DFT results

| Compound | Space group | Theory | Optical dielectric constant (real part, 633 nm) | Absorptive part ε_2 of the complex permittivity for 633 nm light |
|---|---|---|---|---|
| GaZnCo | No. 47 | DFT-r2SCAN | -1.8 | 13 |
| Zn3Cu8Sr3 | No. 71 | DFT-r2SCAN | -11 | 9.8 |
| CoNbB3 | No. 63 | DFT-r2SCAN | 0.96 | 26 |
| SrMnC | P4/nmm | r2SCAN+rVV10 | -2.1 | 10 |
| Hf2RuPt | Cmcm | DFT-r2SCAN | 5.5 | 25 |
| Sc2AuAl3 | Pmm2 | DFT-r2SCAN | -1.2 | 17 |
| InEu2 | No. 62 | DFT-r2SCAN | -1.7 | 14 |
| AlZrMgSc | No. 216 | DFT-r2SCAN | -4.2 | 19 |
| Al3AgCu4La2 | No. 115 | DFT-r2SCAN | -6.9 | 13 |
| SnCu5P | No. 123 | DFT-r2SCAN | 2.1 | 12 |
| ZnNi3Mg2 | No. 166 | DFT-r2SCAN | -13 | 15 |
| Ga3Pd2Y | No. 191 | DFT-r2SCAN | -3.2 | 17 |
| Mn2NbTi3 | No. 123 | DFT-r2SCAN | 2.8 | 22 |
| Zn2Pd2ZrMg | No. 164 | DFT-r2SCAN | -4.1 | 13 |
| Nb4Ta5Hf | No. 123 | DFT-r2SCAN | -4.9 | 10 |
| RhNi2Ti3 | No. 123 | DFT-r2SCAN | 2.9 | 10 |